Relaxed structures from a DFT study of O2 adsorbed on fluorinated α-Al2O3(0001), with 5.1 terminal F and 5.1 bridging F per nm²

They can include metastable forms and reference structures, such as a clean host or a free molecule. Learned potentials proposed many of the starting structures, and made any amorphous part.

A slab (Al56F28O72, net moment 2 μB), relaxed in r2SCAN+rVV10 with the first 42 atoms held:
156
Lattice="12.5758 0 0 -6.2879 10.891 0 0 0 28" pbc="T T F"
F 8.126 1.446 5.001
F 3.639 3.002 5.001
F -0.848 4.56 5
F 7.23 6.113 5.001
F 2.74 7.672 5
F -1.755 9.225 5
F 6.331 10.783 5
Al 0.031 0.167 6.603
Al 8.114 1.724 6.604
Al 3.624 3.28 6.603
Al -0.867 4.836 6.604
Al 7.217 6.391 6.604
Al 2.726 7.947 6.604
Al -1.766 9.503 6.603
F 8.436 0.029 7.319
F 3.944 1.585 7.319
F -0.547 3.14 7.318
F 7.538 4.697 7.318
F 3.046 6.253 7.318
F -1.444 7.808 7.318
F 6.639 9.364 7.318
O 11.106 0.622 7.385
O 1.325 1.072 7.357
O 6.614 2.178 7.385
O 9.409 2.628 7.357
O 2.123 3.734 7.385
O 4.918 4.184 7.357
O -2.368 5.29 7.385
O 0.427 5.74 7.357
O 5.716 6.846 7.385
O -4.065 7.295 7.357
O 1.225 8.402 7.385
O 4.02 8.852 7.357
O -3.267 9.957 7.385
O -0.472 10.407 7.357
Al 5.508 1.033 8.221
Al 1.017 2.589 8.221
Al 9.102 4.145 8.221
Al 4.61 5.701 8.221
Al 0.118 7.257 8.221
Al -4.372 8.813 8.221
Al 3.712 10.369 8.221
Al 2.662 0.47 8.543
Al 10.748 2.026 8.542
Al 6.255 3.581 8.543
Al 1.764 5.137 8.543
Al -2.728 6.693 8.543
Al 5.358 8.249 8.542
Al 0.866 9.805 8.542
O 4.288 0.11 9.468
O 6.813 0.526 9.487
O 9.611 0.9 9.466
O -0.202 1.666 9.467
O 2.322 2.082 9.489
O 5.118 2.456 9.468
O 7.882 3.222 9.467
O 10.407 3.638 9.488
O 0.628 4.012 9.467
O 3.391 4.777 9.469
O 5.915 5.193 9.488
O 8.711 5.567 9.468
O -1.101 6.333 9.468
O 1.423 6.75 9.487
O 4.221 7.123 9.466
O 6.984 7.889 9.468
O -3.068 8.305 9.488
O -0.272 8.679 9.467
O 2.492 9.446 9.466
O 5.017 9.861 9.487
O -4.762 10.235 9.467
Al 0.015 0.01 10.295
Al 8.099 1.566 10.294
Al 3.608 3.121 10.299
Al -0.883 4.677 10.296
Al 7.2 6.234 10.297
Al 2.71 7.789 10.293
Al -1.782 9.345 10.296
Al 5.375 1.031 10.821
Al 0.885 2.586 10.821
Al 8.968 4.142 10.821
Al 4.477 5.697 10.821
Al -0.014 7.254 10.82
Al -4.506 8.809 10.821
Al 3.58 10.366 10.818
O 8.357 0.14 11.647
O 11.153 0.515 11.626
O 1.102 0.929 11.649
O 6.662 2.072 11.628
O 9.187 2.486 11.648
O 2.171 3.627 11.632
O -2.321 5.182 11.629
O 0.204 5.597 11.649
O 2.964 6.364 11.646
O 5.764 6.736 11.629
O 8.288 7.152 11.65
O 1.271 8.295 11.627
O 3.796 8.71 11.645
O -3.22 9.85 11.629
O -0.696 10.265 11.648
O 3.865 1.696 11.655
O -0.626 3.252 11.652
O 4.696 4.04 11.653
O 7.457 4.806 11.654
O -1.525 7.919 11.651
O 6.558 9.473 11.652
Al 2.727 0.571 12.582
Al 10.812 2.126 12.579
Al 6.321 3.681 12.582
Al 1.831 5.24 12.578
Al -2.662 6.794 12.58
Al 5.419 8.347 12.582
Al 0.933 9.906 12.575
Al 12.457 0.005 12.889
Al 7.968 1.562 12.887
Al 3.476 3.119 12.898
Al -1.015 4.674 12.89
Al 7.068 6.228 12.892
Al 2.578 7.787 12.886
Al -1.915 9.341 12.89
O 6.861 0.42 13.725
O 2.363 1.979 13.736
O 10.452 3.533 13.734
O 5.959 5.086 13.74
O 1.469 6.647 13.731
O -3.023 8.2 13.734
O 5.061 9.757 13.733
F 9.534 1.013 13.8
O -0.425 1.521 13.758
F 5.043 2.558 13.814
O 7.661 3.076 13.762
F 0.55 4.125 13.808
O 3.173 4.643 13.759
F 8.635 5.68 13.805
O -1.321 6.19 13.761
F 4.148 7.242 13.78
O 6.763 7.745 13.762
F -0.349 8.793 13.805
O 2.272 9.302 13.758
F -4.84 10.349 13.803
O -2.221 10.857 13.763
Al 5.366 0.862 14.519
Al 0.862 2.429 14.519
Al 8.952 3.984 14.517
Al 4.462 5.548 14.524
Al -0.03 7.098 14.516
Al -4.523 8.653 14.517
Al 3.561 10.209 14.517
F 5.407 1.046 16.136
F 0.809 2.686 16.126
F 8.928 4.254 16.122
F 4.463 5.951 16.103
F -0.044 7.359 16.122
F -4.536 8.931 16.12
F 3.543 10.486 16.12
O 3.674 3.247 16.326
O 3.726 3.239 17.528

A slab (Al56F28O72, net moment 2 μB), relaxed in r2SCAN+rVV10 with the first 42 atoms held:
156
Lattice="12.5758 0 0 -6.2879 10.891 0 0 0 28" pbc="T T F"
F 8.126 1.446 5.001
F 3.639 3.002 5.001
F -0.848 4.56 5
F 7.23 6.113 5.001
F 2.74 7.672 5
F -1.755 9.225 5
F 6.331 10.783 5
Al 0.031 0.167 6.603
Al 8.114 1.724 6.604
Al 3.624 3.28 6.603
Al -0.867 4.836 6.604
Al 7.217 6.391 6.604
Al 2.726 7.947 6.604
Al -1.766 9.503 6.603
F 8.436 0.029 7.319
F 3.944 1.585 7.319
F -0.547 3.14 7.318
F 7.538 4.697 7.318
F 3.046 6.253 7.318
F -1.444 7.808 7.318
F 6.639 9.364 7.318
O 11.106 0.622 7.385
O 1.325 1.072 7.357
O 6.614 2.178 7.385
O 9.409 2.628 7.357
O 2.123 3.734 7.385
O 4.918 4.184 7.357
O -2.368 5.29 7.385
O 0.427 5.74 7.357
O 5.716 6.846 7.385
O -4.065 7.295 7.357
O 1.225 8.402 7.385
O 4.02 8.852 7.357
O -3.267 9.957 7.385
O -0.472 10.407 7.357
Al 5.508 1.033 8.221
Al 1.017 2.589 8.221
Al 9.102 4.145 8.221
Al 4.61 5.701 8.221
Al 0.118 7.257 8.221
Al -4.372 8.813 8.221
Al 3.712 10.369 8.221
Al 2.663 0.47 8.542
Al 10.747 2.026 8.542
Al 6.256 3.582 8.542
Al 1.764 5.138 8.542
Al -2.727 6.693 8.542
Al 5.357 8.249 8.542
Al 0.867 9.805 8.542
O 4.289 0.11 9.467
O 6.813 0.526 9.487
O 9.61 0.9 9.466
O -0.202 1.666 9.467
O 2.322 2.081 9.487
O 5.119 2.456 9.466
O 7.881 3.223 9.466
O 10.406 3.638 9.487
O 0.627 4.012 9.466
O 3.391 4.778 9.467
O 5.915 5.194 9.488
O 8.712 5.568 9.467
O -1.101 6.334 9.467
O 1.424 6.75 9.488
O 4.221 7.124 9.468
O 6.984 7.89 9.468
O -3.067 8.305 9.487
O -0.27 8.679 9.467
O 2.493 9.444 9.469
O 5.017 9.86 9.488
O -4.762 10.235 9.467
Al 0.014 0.01 10.295
Al 8.1 1.566 10.293
Al 3.607 3.122 10.293
Al -0.884 4.678 10.295
Al 7.201 6.234 10.296
Al 2.71 7.789 10.297
Al -1.781 9.345 10.295
Al 5.376 1.03 10.82
Al 0.883 2.586 10.82
Al 8.968 4.143 10.819
Al 4.478 5.698 10.821
Al -0.013 7.254 10.82
Al -4.506 8.81 10.821
Al 3.58 10.365 10.821
O 8.355 0.139 11.649
O 11.155 0.516 11.625
O 1.103 0.929 11.648
O 3.865 1.695 11.649
O 6.661 2.071 11.627
O 9.185 2.487 11.644
O 2.169 3.626 11.624
O 4.695 4.041 11.647
O -2.321 5.183 11.627
O 0.204 5.597 11.648
O 5.763 6.74 11.631
O 8.288 7.154 11.648
O -1.524 7.919 11.65
O 1.274 8.294 11.631
O -3.219 9.85 11.627
O -0.694 10.265 11.648
O -0.628 3.251 11.65
O 7.457 4.808 11.65
O 2.967 6.364 11.651
O 3.798 8.708 11.653
O 6.559 9.475 11.653
Al 2.728 0.57 12.578
Al 10.809 2.125 12.58
Al 6.32 3.683 12.579
Al 1.829 5.237 12.577
Al -2.662 6.794 12.578
Al 5.424 8.352 12.584
Al 0.933 9.905 12.581
Al 12.458 0.009 12.889
Al 7.967 1.563 12.886
Al 3.475 3.116 12.886
Al -1.016 4.673 12.889
Al 7.068 6.231 12.89
Al 2.58 7.784 12.894
Al -1.912 9.342 12.888
O 6.86 0.422 13.732
O 2.367 1.976 13.731
O 10.45 3.535 13.732
O 5.96 5.09 13.734
O 1.469 6.644 13.733
O -3.021 8.201 13.73
O 5.058 9.763 13.735
F 9.54 1.02 13.778
O -0.423 1.524 13.76
F 5.042 2.57 13.801
O 7.661 3.079 13.759
F 0.549 4.125 13.802
O 3.165 4.631 13.753
F 8.635 5.682 13.801
O -1.321 6.19 13.76
F 4.142 7.225 13.817
O 6.766 7.748 13.762
F -0.346 8.793 13.802
O 2.275 9.3 13.767
F -4.84 10.348 13.805
O -2.219 10.857 13.76
Al 5.361 0.874 14.516
Al 0.868 2.43 14.515
Al 8.951 3.986 14.516
Al 4.457 5.526 14.52
Al -0.031 7.097 14.516
Al -4.517 8.655 14.518
Al 3.56 10.218 14.523
F 5.342 1.145 16.12
F 0.85 2.697 16.12
F 8.931 4.266 16.119
F 4.417 5.695 16.138
F -0.042 7.37 16.119
F -4.496 8.926 16.123
F 3.474 10.606 16.104
O 5.213 8.385 16.377
O 5.175 8.341 17.579

A slab (Al56F28O72, net moment 2 μB), relaxed in r2SCAN+rVV10 with the first 42 atoms held:
156
Lattice="12.5758 0 0 -6.2879 10.891 0 0 0 28" pbc="T T F"
F 8.126 1.446 5.001
F 3.639 3.002 5.001
F -0.848 4.56 5
F 7.23 6.113 5.001
F 2.74 7.672 5
F -1.755 9.225 5
F 6.331 10.783 5
Al 0.031 0.167 6.603
Al 8.114 1.724 6.604
Al 3.624 3.28 6.603
Al -0.867 4.836 6.604
Al 7.217 6.391 6.604
Al 2.726 7.947 6.604
Al -1.766 9.503 6.603
F 8.436 0.029 7.319
F 3.944 1.585 7.319
F -0.547 3.14 7.318
F 7.538 4.697 7.318
F 3.046 6.253 7.318
F -1.444 7.808 7.318
F 6.639 9.364 7.318
O 11.106 0.622 7.385
O 1.325 1.072 7.357
O 6.614 2.178 7.385
O 9.409 2.628 7.357
O 2.123 3.734 7.385
O 4.918 4.184 7.357
O -2.368 5.29 7.385
O 0.427 5.74 7.357
O 5.716 6.846 7.385
O -4.065 7.295 7.357
O 1.225 8.402 7.385
O 4.02 8.852 7.357
O -3.267 9.957 7.385
O -0.472 10.407 7.357
Al 5.508 1.033 8.221
Al 1.017 2.589 8.221
Al 9.102 4.145 8.221
Al 4.61 5.701 8.221
Al 0.118 7.257 8.221
Al -4.372 8.813 8.221
Al 3.712 10.369 8.221
Al 2.663 0.47 8.542
Al 10.747 2.025 8.542
Al 6.256 3.581 8.543
Al 1.764 5.137 8.543
Al -2.727 6.693 8.542
Al 5.357 8.249 8.542
Al 0.866 9.805 8.543
O 4.289 0.11 9.467
O 6.813 0.526 9.488
O 9.61 0.9 9.468
O -0.203 1.666 9.468
O 2.322 2.082 9.488
O 5.12 2.456 9.467
O 7.883 3.221 9.469
O 10.406 3.637 9.488
O 0.627 4.011 9.467
O 3.391 4.777 9.467
O 5.915 5.194 9.487
O 8.712 5.567 9.466
O -1.101 6.333 9.467
O 1.423 6.749 9.487
O 4.22 7.123 9.466
O 6.983 7.89 9.466
O -3.068 8.305 9.487
O -0.271 8.679 9.466
O 2.492 9.446 9.468
O 5.017 9.862 9.488
O -4.762 10.235 9.467
Al 0.015 0.011 10.296
Al 8.1 1.565 10.298
Al 3.608 3.121 10.295
Al -0.884 4.678 10.296
Al 7.201 6.234 10.294
Al 2.709 7.789 10.294
Al -1.782 9.345 10.295
Al 5.377 1.031 10.821
Al 0.884 2.587 10.821
Al 8.969 4.141 10.821
Al 4.478 5.698 10.82
Al -0.015 7.253 10.82
Al -4.506 8.81 10.82
Al 3.58 10.366 10.821
O 11.152 0.517 11.632
O 1.102 0.93 11.648
O 6.663 2.071 11.631
O 2.17 3.627 11.628
O 4.696 4.041 11.649
O 7.457 4.806 11.649
O -2.32 5.183 11.626
O 0.204 5.597 11.649
O 5.763 6.739 11.628
O 8.287 7.155 11.645
O 1.271 8.293 11.626
O 3.797 8.709 11.648
O -3.22 9.851 11.628
O -0.695 10.264 11.649
O 8.357 0.14 11.652
O 3.865 1.695 11.65
O 9.188 2.485 11.653
O -0.627 3.252 11.653
O 2.966 6.362 11.65
O -1.527 7.918 11.651
O 6.558 9.476 11.651
Al 2.728 0.57 12.578
Al 10.813 2.128 12.584
Al 6.323 3.682 12.581
Al 1.83 5.237 12.579
Al -2.665 6.792 12.581
Al 5.422 8.35 12.58
Al 0.931 9.905 12.577
Al 12.458 0.008 12.891
Al 7.97 1.561 12.895
Al 3.477 3.118 12.889
Al -1.016 4.676 12.89
Al 7.068 6.231 12.887
Al 2.576 7.783 12.887
Al -1.915 9.341 12.89
O 6.858 0.42 13.734
O 2.369 1.977 13.73
O 10.447 3.539 13.735
O 5.961 5.089 13.733
O 1.468 6.643 13.732
O -3.024 8.202 13.733
O 5.061 9.758 13.734
F 9.531 1.003 13.819
O -0.42 1.525 13.763
F 5.043 2.569 13.803
O 7.664 3.077 13.767
F 0.549 4.125 13.807
O 3.171 4.634 13.761
F 8.641 5.688 13.781
O -1.322 6.191 13.761
F 4.143 7.237 13.802
O 6.762 7.746 13.76
F -0.349 8.792 13.803
O 2.267 9.298 13.754
F -4.84 10.349 13.802
O -2.22 10.857 13.761
Al 5.359 0.873 14.516
Al 0.872 2.431 14.519
Al 8.95 3.994 14.523
Al 4.462 5.541 14.517
Al -0.03 7.098 14.516
Al -4.524 8.653 14.517
Al 3.558 10.194 14.521
F 5.346 1.146 16.12
F 0.896 2.702 16.124
F 8.868 4.375 16.105
F 4.444 5.811 16.121
F -0.048 7.364 16.121
F -4.543 8.933 16.12
F 3.519 10.364 16.139
O 10.609 2.155 16.381
O 10.555 2.134 17.583

A slab (Al56F28O72, net moment 2 μB), relaxed in r2SCAN+rVV10 with the first 42 atoms held:
156
Lattice="12.5758 0 0 -6.2879 10.891 0 0 0 28" pbc="T T F"
F 8.126 1.446 5.001
F 3.639 3.002 5.001
F -0.848 4.56 5
F 7.23 6.113 5.001
F 2.74 7.672 5
F -1.755 9.225 5
F 6.331 10.783 5
Al 0.031 0.167 6.603
Al 8.114 1.724 6.604
Al 3.624 3.28 6.603
Al -0.867 4.836 6.604
Al 7.217 6.391 6.604
Al 2.726 7.947 6.604
Al -1.766 9.503 6.603
F 8.436 0.029 7.319
F 3.944 1.585 7.319
F -0.547 3.14 7.318
F 7.538 4.697 7.318
F 3.046 6.253 7.318
F -1.444 7.808 7.318
F 6.639 9.364 7.318
O 11.106 0.622 7.385
O 1.325 1.072 7.357
O 6.614 2.178 7.385
O 9.409 2.628 7.357
O 2.123 3.734 7.385
O 4.918 4.184 7.357
O -2.368 5.29 7.385
O 0.427 5.74 7.357
O 5.716 6.846 7.385
O -4.065 7.295 7.357
O 1.225 8.402 7.385
O 4.02 8.852 7.357
O -3.267 9.957 7.385
O -0.472 10.407 7.357
Al 5.508 1.033 8.221
Al 1.017 2.589 8.221
Al 9.102 4.145 8.221
Al 4.61 5.701 8.221
Al 0.118 7.257 8.221
Al -4.372 8.813 8.221
Al 3.712 10.369 8.221
Al 2.663 0.47 8.542
Al 10.747 2.026 8.542
Al 6.255 3.582 8.543
Al 1.764 5.138 8.542
Al -2.727 6.693 8.543
Al 5.358 8.249 8.543
Al 0.866 9.805 8.542
O 4.289 0.11 9.467
O 6.813 0.525 9.487
O 9.61 0.9 9.466
O -0.203 1.667 9.466
O 2.322 2.082 9.487
O 5.118 2.456 9.466
O 7.882 3.222 9.467
O 10.406 3.638 9.488
O 0.627 4.012 9.467
O 3.391 4.778 9.467
O 5.915 5.194 9.488
O 8.712 5.567 9.468
O -1.101 6.334 9.468
O 1.424 6.75 9.488
O 4.221 7.123 9.467
O 6.984 7.888 9.469
O -3.068 8.304 9.488
O -0.271 8.679 9.467
O 2.493 9.445 9.468
O 5.017 9.861 9.487
O -4.762 10.235 9.466
Al 0.015 0.01 10.294
Al 8.099 1.566 10.294
Al 3.607 3.122 10.295
Al -0.883 4.678 10.296
Al 7.201 6.233 10.298
Al 2.71 7.789 10.295
Al -1.783 9.345 10.296
Al 5.374 1.03 10.82
Al 0.883 2.587 10.82
Al 8.969 4.142 10.821
Al 4.479 5.698 10.821
Al -0.014 7.254 10.821
Al -4.505 8.809 10.821
Al 3.58 10.365 10.82
O 11.152 0.515 11.628
O 1.1 0.931 11.645
O 6.661 2.07 11.625
O 9.187 2.485 11.648
O 2.17 3.627 11.628
O 4.695 4.041 11.648
O -2.322 5.184 11.631
O 0.203 5.598 11.648
O 5.765 6.738 11.631
O 1.272 8.294 11.628
O 3.798 8.709 11.649
O 6.558 9.474 11.649
O -3.218 9.851 11.625
O -0.694 10.264 11.649
O 8.356 0.139 11.65
O 3.863 1.695 11.651
O -0.628 3.252 11.651
O 7.458 4.808 11.652
O 2.967 6.363 11.65
O 8.289 7.152 11.653
O -1.525 7.919 11.653
Al 2.724 0.569 12.581
Al 10.812 2.127 12.579
Al 6.32 3.681 12.577
Al 1.829 5.238 12.579
Al -2.661 6.796 12.583
Al 5.425 8.349 12.581
Al 0.932 9.905 12.579
Al 12.458 0.007 12.887
Al 7.966 1.56 12.887
Al 3.475 3.117 12.889
Al -1.016 4.675 12.891
Al 7.071 6.228 12.894
Al 2.579 7.786 12.889
Al -1.915 9.343 12.889
O 6.858 0.42 13.732
O 2.365 1.978 13.733
O 10.451 3.534 13.734
O 5.96 5.088 13.734
O 1.47 6.645 13.731
O -3.027 8.206 13.734
O 5.063 9.757 13.733
F 9.533 1.014 13.802
O -0.424 1.523 13.76
F 5.04 2.569 13.803
O 7.657 3.075 13.754
F 0.55 4.126 13.802
O 3.169 4.634 13.761
F 8.633 5.671 13.819
O -1.319 6.192 13.762
F 4.145 7.237 13.803
O 6.766 7.745 13.767
F -0.35 8.792 13.807
O 2.272 9.302 13.761
F -4.834 10.355 13.78
O -2.22 10.859 13.761
Al 5.359 0.874 14.516
Al 0.866 2.43 14.517
Al 8.948 3.971 14.52
Al 4.46 5.541 14.516
Al -0.027 7.098 14.518
Al -4.524 8.661 14.523
Al 3.563 10.209 14.517
F 5.341 1.14 16.121
F 0.846 2.71 16.12
F 8.91 4.139 16.139
F 4.449 5.813 16.121
F -0.007 7.368 16.124
F -4.606 9.045 16.105
F 3.545 10.479 16.121
O -2.881 6.823 16.381
O -2.937 6.81 17.583

A slab (Al56F28O72, net moment 2 μB), relaxed in r2SCAN+rVV10 with the first 42 atoms held:
156
Lattice="12.5758 0 0 -6.2879 10.891 0 0 0 28" pbc="T T F"
F 8.126 1.446 5.001
F 3.639 3.002 5.001
F -0.848 4.56 5
F 7.23 6.113 5.001
F 2.74 7.672 5
F -1.755 9.225 5
F 6.331 10.783 5
Al 0.031 0.167 6.603
Al 8.114 1.724 6.604
Al 3.624 3.28 6.603
Al -0.867 4.836 6.604
Al 7.217 6.391 6.604
Al 2.726 7.947 6.604
Al -1.766 9.503 6.603
F 8.436 0.029 7.319
F 3.944 1.585 7.319
F -0.547 3.14 7.318
F 7.538 4.697 7.318
F 3.046 6.253 7.318
F -1.444 7.808 7.318
F 6.639 9.364 7.318
O 11.106 0.622 7.385
O 1.325 1.072 7.357
O 6.614 2.178 7.385
O 9.409 2.628 7.357
O 2.123 3.734 7.385
O 4.918 4.184 7.357
O -2.368 5.29 7.385
O 0.427 5.74 7.357
O 5.716 6.846 7.385
O -4.065 7.295 7.357
O 1.225 8.402 7.385
O 4.02 8.852 7.357
O -3.267 9.957 7.385
O -0.472 10.407 7.357
Al 5.508 1.033 8.221
Al 1.017 2.589 8.221
Al 9.102 4.145 8.221
Al 4.61 5.701 8.221
Al 0.118 7.257 8.221
Al -4.372 8.813 8.221
Al 3.712 10.369 8.221
Al 2.663 0.47 8.542
Al 10.747 2.026 8.542
Al 6.255 3.582 8.543
Al 1.765 5.138 8.542
Al -2.728 6.693 8.543
Al 5.358 8.249 8.543
Al 0.866 9.805 8.543
O 4.289 0.11 9.468
O 6.813 0.526 9.488
O 9.61 0.9 9.467
O -0.203 1.666 9.466
O 2.322 2.082 9.486
O 5.119 2.455 9.467
O 7.881 3.222 9.468
O 10.406 3.638 9.487
O 0.628 4.012 9.466
O 3.391 4.778 9.467
O 5.915 5.194 9.489
O 8.711 5.567 9.468
O -1.101 6.334 9.468
O 1.424 6.75 9.488
O 4.221 7.123 9.468
O 6.984 7.888 9.469
O -3.068 8.304 9.488
O -0.271 8.679 9.468
O 2.492 9.445 9.468
O 5.017 9.861 9.487
O -4.761 10.234 9.466
Al 0.016 0.01 10.293
Al 8.099 1.566 10.296
Al 3.608 3.122 10.295
Al -0.883 4.677 10.294
Al 7.201 6.233 10.299
Al 2.71 7.789 10.296
Al -1.782 9.345 10.297
Al 5.375 1.03 10.821
Al 0.885 2.586 10.819
Al 8.968 4.143 10.821
Al 4.478 5.698 10.822
Al -0.014 7.254 10.821
Al -4.505 8.809 10.821
Al 3.579 10.365 10.82
O 11.152 0.516 11.627
O 1.102 0.931 11.644
O 6.661 2.071 11.629
O 9.185 2.485 11.648
O -0.626 3.252 11.647
O 2.17 3.627 11.626
O 4.695 4.041 11.649
O -2.321 5.184 11.628
O 0.204 5.598 11.648
O 5.764 6.739 11.632
O 1.272 8.294 11.629
O 3.797 8.709 11.649
O 6.557 9.476 11.646
O -3.219 9.848 11.629
O -0.695 10.264 11.65
O 8.356 0.14 11.651
O 3.863 1.694 11.651
O 7.458 4.808 11.655
O 2.967 6.363 11.652
O 8.289 7.152 11.653
O -1.525 7.918 11.654
Al 2.725 0.568 12.581
Al 10.814 2.126 12.575
Al 6.32 3.683 12.582
Al 1.829 5.237 12.579
Al -2.661 6.793 12.582
Al 5.424 8.352 12.578
Al 0.931 9.905 12.58
Al 12.459 0.008 12.886
Al 7.966 1.562 12.89
Al 3.475 3.117 12.888
Al -1.014 4.673 12.887
Al 7.069 6.231 12.897
Al 2.578 7.786 12.89
Al -1.915 9.34 12.892
O 6.858 0.421 13.734
O 2.366 1.978 13.733
O 10.454 3.531 13.725
O 5.956 5.09 13.736
O 1.469 6.645 13.734
O -3.023 8.198 13.74
O 5.063 9.759 13.731
F 9.532 1.014 13.805
O -0.423 1.522 13.758
F 5.041 2.57 13.803
O 7.66 3.078 13.763
F 0.551 4.125 13.8
O 3.168 4.633 13.758
F 8.635 5.67 13.815
O -1.322 6.188 13.762
F 4.144 7.237 13.808
O 6.766 7.755 13.76
F -0.348 8.791 13.805
O 2.272 9.302 13.761
F -4.835 10.354 13.78
O -2.22 10.857 13.762
Al 5.358 0.874 14.517
Al 0.867 2.429 14.517
Al 8.959 3.974 14.519
Al 4.455 5.54 14.519
Al -0.031 7.096 14.517
Al -4.521 8.66 14.524
Al 3.563 10.21 14.516
F 5.345 1.151 16.121
F 0.849 2.706 16.12
F 9 4.157 16.136
F 4.402 5.797 16.126
F -0.055 7.366 16.122
F -4.519 9.064 16.103
F 3.55 10.471 16.122
O 7.264 6.353 16.323
O 7.306 6.357 17.525
